Benchmark for YFe2SiC (Cmcm)

### Band gap
| source | value | notes |
|---|---|---|
| GGA-PBEsol | 0.00 eV | calculated |
| r2SCAN meta-GGA | 0.00 eV | calculated |
| r2SCAN+rVV10 | 0.00 eV | calculated |
| lab | 0 eV | a metal, no gap |